Computed values

Q: What does r2SCAN+U give for Pd3NiAg3O8 in C2/m?
A: The formation energy from the elements is -0.5 eV/atom.

Q: What does r²SCAN give for Al3Mn2Mo4C3 in C2/c?
A: The formation energy from the elements is -0.2 eV/atom.

Q: What does r2SCAN+rVV10 give for LaIClF in R3m?
A: The formation energy from the elements is -3.1 eV/atom.

Task: estimate the r2SCAN+rVV10 result for CuLi3I4 in I-42m.
Answer: formation energy from the elements -1.1 eV/atom

Q: What does r²SCAN give for Y2GdAs3 in P-3m1?
A: The formation energy from the elements is -1.8 eV/atom.

Q: What does r²SCAN give for Pt2SrBa2 in P4/mbm?
A: The formation energy from the elements is -0.7 eV/atom.

Q: What does r2SCAN+U+rVV10 give for TlMnBr2F in P4/mmm?
A: The formation energy from the elements is -1.6 eV/atom.

Q: What does r²SCAN give for PtIrRh2 in R-3m?
A: The formation energy from the elements is 0.0 eV/atom.

Task: estimate the r2SCAN+rVV10 result for Sn2PuKCl8 in P-1.
Answer: formation energy from the elements -1.8 eV/atom

Q: What does r²SCAN give for LaAgIn3 in I4mm?
A: The formation energy from the elements is -0.5 eV/atom.

Task: estimate the r²SCAN result for Sr2Ba in Immm.
Answer: formation energy from the elements 0.0 eV/atom

Q: What does r2SCAN+rVV10 give for UAgCl6 in C2/m?
A: The formation energy from the elements is -1.7 eV/atom.

Task: estimate the r2SCAN+rVV10 result for AcYNa2Se4 in P2/m.
Answer: formation energy from the elements -2.0 eV/atom

Task: estimate the r²SCAN result for ScLa3Si2 in Immm.
Answer: formation energy from the elements -0.6 eV/atom

Q: What does r²SCAN give for Tc3P in I-42m?
A: The formation energy from the elements is -0.4 eV/atom.

Q: What does r2SCAN+rVV10 give for YTbCs2S4 in P-3m1?
A: The formation energy from the elements is -2.2 eV/atom.

Q: What does r²SCAN give for Au5Pd5Sr2 in Pmmm?
A: The formation energy from the elements is -0.5 eV/atom.

Q: What does r²SCAN give for NbHf2C3 in Pnma?
A: The formation energy from the elements is -0.9 eV/atom.

Task: estimate the r²SCAN result for Cu2Mg5Y in Immm.
Answer: formation energy from the elements -0.1 eV/atom

Q: What does r²SCAN give for Rh2Sn5 in C2/c?
A: The formation energy from the elements is -0.3 eV/atom.

Task: estimate the r2SCAN+U+rVV10 result for CrCdNaCl6 in P-31c.
Answer: formation energy from the elements -1.5 eV/atom

Task: estimate the r2SCAN+rVV10 result for Sr2CdAsP in Cmc21.
Answer: formation energy from the elements -1.1 eV/atom

Task: estimate the r²SCAN result for ordered AgSe0.5S0.5 in Cm.
Answer: formation energy from the elements -0.1 eV/atom

Q: What does r2SCAN+rVV10 give for Np2AcRb3S6 in C2/m?
A: The formation energy from the elements is -2.0 eV/atom.

Task: estimate the r²SCAN result for ZnCu4Ni15 in P4/mmm.
Answer: formation energy from the elements 0.0 eV/atom

Q: What does r²SCAN give for Al3Pd2IrHf3 in P-62m?
A: The formation energy from the elements is -0.8 eV/atom.

Q: What does r²SCAN give for IrK2Rb2O4 in C2/m?
A: The formation energy from the elements is -1.4 eV/atom.

Q: What does r2SCAN+U give for Ru2MnBa3O9 in P-3m1?
A: The formation energy from the elements is -2.3 eV/atom.

Q: What does r2SCAN+rVV10 give for RuKBr5 in P-1?
A: The formation energy from the elements is -0.8 eV/atom.

Q: What does r²SCAN give for GaZn2Pt3 in Cmmm?
A: The formation energy from the elements is -0.6 eV/atom.

Q: What does r²SCAN give for Na4PbCl6 in Cmcm?
A: The formation energy from the elements is -1.9 eV/atom.

Q: What does r²SCAN give for SnGa2Mg3 in P4/mmm?
A: The formation energy from the elements is -0.1 eV/atom.